{"formula": "Pt3AgSi6", "sg": "R-3m", "xc": "BEEF-vdW", "DOS within ~0.2 eV of E_F [states/eV per atom]": 0.202}